Ti3B2 in P4/mbm, tetragonal, (1 0 0) facet, top layer Ti, then B
functional: r²SCAN
E_vac − EF: 3.6 eV

scheelite-type ZnCaF4, (1 0 1) facet, top layer F, then Ca
functional: r²SCAN
vertical relaxation of surface fluorine (negative towards the centre of the slab): 0.12 Å

GaN, indium at the gallium position complexed with iron at the gallium position (In_{Ga}–Fe_{Ga})
functional: HSE06
binding energy Eb (Fe_{Ga}^0 + In_{Ga}^0 + h⁺ → (Fe_{Ga}-In_{Ga})^+1, energy cost of separating the pair): 0.07 eV
binding energy Eb (Fe_{Ga}^0 + In_{Ga}^0 → (Fe_{Ga}-In_{Ga})^0, energy cost of separating the pair): 0.02 eV
binding energy Eb (Fe_{Ga}^-1 + In_{Ga}^0 → (Fe_{Ga}-In_{Ga})^-1, energy cost of separating the pair): 0.02 eV

LiCa7Ge3H3 in Pnma, interstitial Ca
functional: r²SCAN with HSE06 band edges
remark: further charges may be stable
transition level ε(+2/+1) measured from the VBM: 1.19 eV
transition level ε(+2/+1) measured down from the CBM: 0.05 eV
transition level ε(+1/0) measured from the VBM: 1.23 eV
transition level ε(+1/0) measured down from the CBM: 0.01 eV